First-principles data

| Compound | Space group | Theory | Energy of formation [eV/atom] |
|---|---|---|---|
| Co2P2O7 | C2/c | r2SCAN+U | -2.12 |